Computed values

At the DFT-r2SCAN level, V₄NbZr in F4̄3m, No. 216 (in the TaNbV₄ lattice) shows an average nearest-neighbour interatomic distance of 2.657 Å and a Zr-site bond length averaged over the 16 nearest neighbours of 2.981 Å.
At the DFT-r2SCAN level, ScBa₂O₃F in P4/nmm, No. 129 (in the Ba₂YO₃F lattice) shows an average nearest-neighbour interatomic distance of 2.323 Å and a Sc-site bond length averaged over the 5 nearest neighbours of 2.154 Å.